First-principles data

When cubic cesium cadmium nickel fluoride (Cs₂CdNiF₆) (space group Fm3̄m) is calculated with r2SCAN+U shifted to the HSE06 gap, the direct absorption edge (α = 10 μm⁻¹) is 6.95 eV, the optical absorption coefficient for vertical transitions at a wavelength of 589 nm is 0.00 per μm and the limiting efficiency of a 0.5-micrometre-thick solar cell based on the direct absorption spectrum is 0.0 %.
When Fr2RbEuF6 (space group Fm-3m) is calculated with r2SCAN shifted to the HSE06 gap, the direct absorption edge (α = 10 μm⁻¹) is 8.30 eV, the optical absorption coefficient for vertical transitions at a wavelength of 589 nm is 0.00 per μm and the limiting efficiency of a 0.5-micrometre-thick solar cell based on the direct absorption spectrum is 0.0 %.
When cubic SiN₂ (space group Pa3̄) is calculated with r2SCAN shifted to the HSE06 gap, the direct absorption edge (α = 10 μm⁻¹) is 7.67 eV, the optical absorption coefficient for vertical transitions at a wavelength of 589 nm is 0.00 per μm and the limiting efficiency of a 0.5-micrometre-thick solar cell based on the direct absorption spectrum is 0.0 %.
We ran r2SCAN+rVV10 shifted to the HSE06 gap on Fr2NaYCl6 (space group Fm-3m) and found that its direct absorption edge (α = 10 μm⁻¹) is 6.82 eV, its optical absorption coefficient for vertical transitions at a wavelength of 589 nm is 0.00 per μm and its limiting efficiency of a 0.5-micrometre-thick solar cell based on the direct absorption spectrum is 0.0 %.
When cubic NaBC₄N₄ (sodium tetracyanoborate) (space group Fd3̄m) is calculated with r2SCAN shifted to the HSE06 gap, the direct absorption edge (α = 10 μm⁻¹) is 8.28 eV, the optical absorption coefficient for vertical transitions at a wavelength of 589 nm is 0.00 per μm and the limiting efficiency of a 0.5-micrometre-thick solar cell based on the direct absorption spectrum is 0.0 %.
When cubic francium sodium cerium bromide (Fr₂NaCeBr₆) (space group Fm3̄m) is calculated with r2SCAN+U shifted to the HSE06 gap, the direct absorption edge (α = 10 μm⁻¹) is 7.22 eV, the optical absorption coefficient for vertical transitions at a wavelength of 589 nm is 0.00 per μm and the limiting efficiency of a 0.5-micrometre-thick solar cell based on the direct absorption spectrum is 0.0 %.
When triclinic silver copper chloride (AgCuCl₆) (space group P1̄) is calculated with r2SCAN+rVV10 shifted to the HSE06 gap, the direct absorption edge (α = 10 μm⁻¹) is 1.67 eV and the limiting efficiency of a 0.5-micrometre-thick solar cell based on the direct absorption spectrum is 26.8 %.
When cubic Rb₂NiF₆ (rubidium hexafluoronickelate(IV)) (space group Fm3̄m) is calculated with r2SCAN+U shifted to the HSE06 gap, the direct absorption edge (α = 10 μm⁻¹) is 5.24 eV, the optical absorption coefficient for vertical transitions at a wavelength of 589 nm is 0.00 per μm and the limiting efficiency of a 0.5-micrometre-thick solar cell based on the direct absorption spectrum is 0.0 %.
When Cs2SrPbF6 (space group Fm-3m) is calculated with r2SCAN shifted to the HSE06 gap, the direct absorption edge (α = 10 μm⁻¹) is 6.42 eV, the optical absorption coefficient for vertical transitions at a wavelength of 589 nm is 0.00 per μm and the limiting efficiency of a 0.5-micrometre-thick solar cell based on the direct absorption spectrum is 0.0 %.
When double perovskite LiBa₂IO₆ is calculated with r2SCAN shifted to the HSE06 gap, the direct absorption edge (α = 10 μm⁻¹) is 5.46 eV, the optical absorption coefficient for vertical transitions at a wavelength of 589 nm is 0.00 per μm and the limiting efficiency of a 0.5-micrometre-thick solar cell based on the direct absorption spectrum is 0.0 %.
When cubic rubidium actinium neptunium oxide (Rb₂AcNpO₆) (space group Fm3̄m) is calculated with r2SCAN shifted to the HSE06 gap, the direct absorption edge (α = 10 μm⁻¹) is 4.36 eV, the optical absorption coefficient for vertical transitions at a wavelength of 589 nm is 0.00 per μm and the limiting efficiency of a 0.5-micrometre-thick solar cell based on the direct absorption spectrum is 0.2 %.
We ran r2SCAN+U shifted to the HSE06 gap on triclinic MgCr₂O₂(PO₄)₂ (space group P1̄) and found that its direct absorption edge (α = 10 μm⁻¹) is 1.73 eV and its limiting efficiency of a 0.5-micrometre-thick solar cell based on the direct absorption spectrum is 19.6 %.